compound, space group, case, theory, remark, result
reaction Ru(C2H5)Cp(CO)2* → Ru(C2H5)Cp(CO)* + CO* on Ru(10-15) precovered with 1.8 (Cp) per nm², -, in-plane cell area 1.69 nm², rev-vdW-DF2, this method missed its lab check on clean surfaces' barriers, activation barrier from the adsorbed reactant 0.02 eV; energy of the transition state relative to the gas-phase reactant -3.11 eV
"rearranged amorphous InGaZnO₄ with OH, then modified by replacing OH with Cl (3.4 per nm²)", -, "recoil ejection of InCl from the surface, E_recoil = 14.02 eV applied to InCl as a whole along the outward surface normal, 4 In-O surface bonds, In 1.89 Å below the topmost atom, 1.16 nm² cell, 0 K, single trajectory, desorbing fragment = kicked atoms and any ligands dragged along, minus those lost", r²SCAN molecular dynamics, a learned potential made the glass, kinetic energy of the departing fragment along the normal (at 13.3 fs) 12.52 eV; kinetic energy of the departing fragment along the normal (at 25.3 fs) 10.74 eV; kinetic energy of the departing fragment along the normal (at 40.3 fs) 8.80 eV; kinetic energy of the departing fragment along the normal (at 55.3 fs) 6.88 eV; kinetic energy of the departing fragment along the normal (at 73.3 fs) 4.75 eV; kinetic energy of the departing fragment along the normal (at 95.8 fs) 3.28 eV
non-crystalline In-Zn oxide of metal composition In:Zn = 1:5, -, "Zn atom (bonded to 4 O; 3.25 Å from the defect) at an O vacancy (charge +2; the missing O was bonded to 4 Zn; nearest metals Zn at 1.7 Å, Zn at 2.4 Å, Zn at 2.7 Å, Zn at 2.9 Å and In at 3.1 Å)", r2SCAN, "not checked against measurements; a learned potential made the glass; includes a lasting rearrangement of the glass; without the cell's charged background, about 0.2 eV higher per unit of positive charge; with the core hole its sign may differ", initial-state Zn 1s binding-energy shift (relative to its element's mean in the defect-free film) 0.05 eV; initial-state Zn 1s binding-energy shift (relative to the same atom without the defect) -0.18 eV
InAl3As4, P-43m, "Sr on In's site, an ordered alloy, in the growth that favours it most, with chemical potentials relative to the elements of -2.57 eV for Sr and -0.67 eV for In", r²SCAN with HSE06 band edges + a polaron self-interaction correction, not checked against measurements, formation energy with Fermi level at valence band top (charge 0) 2.85 eV
gas-phase dissociative ionization e⁻ + BMe2(CH2Ph) → BMe2 + CH2Ph⁺ + 2 e⁻, -, -, PBE0-D3(BJ)//ωB97X-D3(BJ), not checked against measurements, thermochemical threshold energy at 0 K 11.02 eV
pristine tantalum (110) substrate, -, "C atom (in CO; bonded to O, and to 3 Ta of the surface) of the adsorbed product of the step W(CO)5* → W(CO)4* + CO* (earlier: W(CO)6 dissociates at its bond to CO), at a coverage of 0.81/nm²", RPBE ΔSCF on r²SCAN+rVV10 geometries, "its lab check passed, but had no case like this; the product may have lower forms", "core-level C 1s binding energy (from the Fermi level, calibrated to one measured line) 283.86 eV"
4H-SiC, P63mc, "Ti on Si's site next to interstitial O, 4H polytype, charge -1, spin 1/2, on the quasi-cubic site of Si, about Cs symmetry, nucleus: Ti with 1 O at 1.95 Å and 4 C at 2.03 to 2.08 Å, part of the defect and with the most spin", PBEsol on HSE06 geometries, not checked against measurements; this charge is never the stable one; sensitive to the k-mesh, quadrupole coupling eQVzz/h of ⁴⁷Ti 32.1 MHz
glassy CaMgSi₂O₆, -, "one H2O molecule, diffusion bottleneck in a single cell, its center 1.51 Å from the closest atom of the guest-free glass, closest contact d(H–O) = 1.24 Å", PBE0-D3(BJ) on r²SCAN+rVV10 geometries, "not checked against measurements; a learned potential made the glass; bonds of the glass change; for the intact gas, which may also react with the glass; the gas reacts beyond the saddle; a lower path may be missing", "barrier to permeation (highest point of the easiest path through the glass, relative to the free gas) 0.71 eV; barrier to diffusion (highest point of the easiest path through the glass, relative to the lowest site) 1.88 eV"
quartz (SiO₂), "P3₂21, no. 154", "C–C defect pair (C_{O}–C_{O}), most stable configuration of each charge state", r2SCAN, depends on the cell's size; not checked against measurements, "relaxation volume (charge -1, Fermi level at the valence band top) -4.2 Å³; relaxation volume (charge -1, Fermi level at the conduction band bottom) -19.2 Å³"
fluorinated monoclinic HfO₂(1̄11) with a surface F density of 18.3 × 10¹⁴ cm⁻², -, "C atom (bonded to 2 H, N and C; C-N 1.46 Å, C-C 1.53 Å; one of 3 alike) of intact adsorbed Hf(NEtMe)4, at a coverage of 0.76/nm²", PBEsol ΔSCF on r²SCAN+rVV10 geometries, "its lab check passed, but had no case like this; the surface is metastable, as it has a lower form; a bond of the surface opens", "core-level C 1s binding energy (from the vacuum level of the adsorbate-free surface, calibrated to one measured line) 291.63 eV"
elementary step AlH(CH₃)₂* → AlH(CH₃)* + CH₃* on the Al/Ir termination of IrAl(110) in the presence of 15.6 preadsorbed Ir atoms/nm², -, in-plane cell area 1.02 nm², harmonic transition-state theory on RPBE//rev-vdW-DF2, a bond is so stretched that an adsorbate may be little more than its pieces; a pose with a barely broken bond is lower; an adsorbed state may be short-lived; it may split as it lands; further bonds break past the saddle, log10 of the forward rate constant in s⁻¹ (200 °C) 8.8; log10 of the forward rate constant in s⁻¹ (300 °C) 9.4; log10 of the forward rate constant in s⁻¹ (400 °C) 9.9
interstitial Al in amorphous HfAl₂O₅, -, "total charge +3, sample mean over the set of cells", r²SCAN+rVV10 on r²SCAN geometries, "not checked against measurements; a learned potential made the glass; a saddle is unconfirmed; may be too low, as a lower state was found; a lower path may be missing; the glass settles at the lowest site, which raises the barrier", barrier to migrate 10 Å from its lowest site 3.92 eV
"AlSb:Ge (F-43m, N_Ge = 2.7×10²⁰ cm⁻³, 1.56% of Al sites)", -, "non-SOC calculation, ordered array of charge-neutral dopants, undoped r2SCAN+rVV10 cell parameters", TASK on r²SCAN geometries, not checked against measurements, theoretical band gap of the undoped host 2.083 eV
non-crystalline In-Ga oxide of metal composition In:Ga = 1:5, -, "O atom (bonded to 4 Ga at 1.88 to 2.17 Å), melt-quench model no. 5, without defects", LAK on r²SCAN geometries, such values missed their lab check; a learned potential made the glass, quadrupole coupling C_Q of ¹⁷O -1.89 MHz
Ta4N5, I4/m, "Au on N's site, the lowest of the inequivalent sites, rich limits set by the pure elements or spontaneous vacancies, ignoring other compounds", PBEsol on r²SCAN geometries, not checked against measurements, "solution energy (Ta-rich, Au from bulk Au) 2.84 eV; solution energy (N-rich, Au from bulk Au) 5.10 eV"
non-crystalline Ga-Zn oxide of metal composition Ga:Zn = 2:1, -, "O atom (bonded to 1 Ga and 2 Zn; 3.26 Å from the defect) at an O vacancy holding one H (charge +1; as H on metal; the missing O was bonded to 3 Ga; nearest metals Ga at 1.6 Å, Ga at 2.7 Å, Ga at 3.2 Å, Ga at 3.4 Å and Zn at 3.4 Å)", r2SCAN, "not checked against measurements; a learned potential made the glass; without the cell's charged background, about 0.2 eV higher per unit of positive charge; with the core hole its sign may differ", initial-state O 1s binding-energy shift (relative to its element's mean in the defect-free film) -0.31 eV; initial-state O 1s binding-energy shift (relative to the same atom without the defect) 0.18 eV
β-Si3N4(0001) with 6.0 NH2 and 6.0 NH per nm², -, "C atom (in a molecule with no bond to the surface; bonded to 3 H and O) of intact adsorbed Hf(MeCp)2Me(OMe), coverage 0.67 per nm²", r²SCAN+rVV10, -, bond length C-H 1.10 Å; bond length C-O 1.39 Å; height above the adsorbate-free surface's top heavy atom 2.4 Å
amorphous In-Ga-Zn-O (In:Ga:Zn = 3:1:1), -, "In atom (with a share of the trapped electrons; neighbours O at 2.12, 2.16 and 2.25 Å; nearest metal Zn at 2.80 Å; 1.58 Å from the defect) at an O vacancy with one H 2.2 Å away (charge -1; as H on metal; the missing O was bonded to 2 In and 1 Zn; the metals nearest to the vacant site are In at 1.6 Å, Zn at 1.7 Å, In at 2.4 Å, Ga at 3.3 Å and In at 3.5 Å)", r2SCAN, "not checked against measurements; a learned potential made the glass; it may ionize in a larger cell; metals trap two of the electrons, and in HSE06 such forms are almost never as stable as charge +1; without the cell's charged background, about 0.2 eV higher per unit of positive charge; with the core hole its sign may differ", initial-state In 1s binding-energy shift (relative to its element's mean in the defect-free film) 0.18 eV; initial-state In 1s binding-energy shift (relative to the same atom without the defect) 0.56 eV
Ir(acac)3* → Ir(acac)2* + acac* on Zn-precovered Ir(111) (15.5 Zn/nm²), -, "1.61 nm² cell, acac: acetylacetonate", RPBE//rev-vdW-DF2, the clean surface was searched harder than the layer; it binds differently on the clean surface; the clean surface's value is doubtful, "energy of the transition state less that on the clean surface, both relative to the gas 0.96 eV"
the reaction Si3H8* → SiH3SiHSiH3* + H* on Si-terminated NbSi2(10-12) precovered with 9.1 Cl per nm², -, 1.53 nm² cell, r²SCAN+rVV10//rev-vdW-DF2, "the same calculation in rev-vdW-DF2 missed its lab check on clean surfaces' barriers; the surface itself rearranges; an adsorbed state may be short-lived; it may split as it lands; the layer has a lower arrangement that the search missed; the barrier may be too high, as the path starts above the reactants' lowest state; the layer rearranges into a higher form than its reference, and a lower one may exist; the search may have missed a lower arrangement of the layer; may include a further rebuilding of the surface", activation barrier from the adsorbed reactant 2.15 eV
amorphous Al₂O₃ with 7.2 F atoms/nm², -, "band of the antisymmetric Al-F stretch of F bonded to two Al (one mode per cell), in-plane cell area of 1.1 nm²", rev-vdW-DF2, "such values missed their lab check in r2SCAN+rVV10; one small patch, and a learned potential made the glass; less sure, as it couples to atoms that were held", harmonic wavenumber 556 cm-1
bare GaN(101̄0) surface, -, "reaction GaCl3(g) → GaCl2* + Cl* (dissociative adsorption; GaCl2 goes to the Ga atom and Cl to the N atom) at two top atoms that face each other across a trough (bare Ga and bare N), A = 1.32 nm² per surface cell", RPBE//r²SCAN+rVV10, not checked against measurements, adsorption energy before reaction (negative if bound) -1.78 eV
zircon-type HfSiO₄, -, "Y–P defect pair (Y_{Hf}–P_{Si}), most stable configuration of each charge state", HSEsol, not checked against measurements, "relaxation volume (charge -2, Fermi level at the valence band top) 13.3 Å³; relaxation volume (charge -2, Fermi level at the conduction band bottom) 6.1 Å³; slope of the formation energy with tensile biaxial strain in the (001) plane (charge -2, Fermi level at the valence band top) -194 meV/%; slope of the formation energy with tensile strain under uniaxial stress along [100] (charge -2, Fermi level at the valence band top, minimum over orientations) -95 meV/%; slope of the formation energy with tensile strain under uniaxial stress along [100] (charge -2, Fermi level at the valence band top, maximum over orientations) -87 meV/%"
HfZrO₄, "Pc, no. 7", "vacancy–Sr defect pair (V_{O}–Sr_{Hf}), spin-1/2 center of approximate C1 symmetry in the -1 charge state, on the O site bonded to 2 Hf and 1 Zr (mean bond length 2.11 Å), polar o-phase, Hf and Zr ordered on alternate (001) planes", HSE06, -, net spin on all the Hf atoms 0.17 electrons; net spin on all the O atoms 0.31 electrons; net spin on all the Sr atoms 0.16 electrons; net spin on all the Zr atoms 0.36 electrons